Calculated properties

γ-lithium metaaluminate (001) surface, 7.8 Å thin film by LDA -> valence band maximum below the vacuum level 6.63 eV
zincblende indium(III) antimonide (110) surface, 7.0 Å thin film by PBE -> calculated direct gap Eg,dir 0.779 eV; vs measured: bulk InSb (sphalerite, F-43m): band gap = 0.18 eV (at Γ)
CdO (Fm-3m), P substituting for O, 1 in 16 by r²SCAN (remark: doubtful: it includes the strain energy of another functional's geometry) -> substitution energy E_sub 4.55 eV
hexagonal nickel monotelluride by r²SCAN -> DOS within ~0.4 eV of EF 0.585 states/eV per atom